Simulation summary

We ran LDA on a (10-10) film of CoNiGe (about 11 Å thick (on the ordered crystal's own axes), with Pt for the outermost Co) (remark: doubtful) and found that its vacuum work function is 5.40 eV.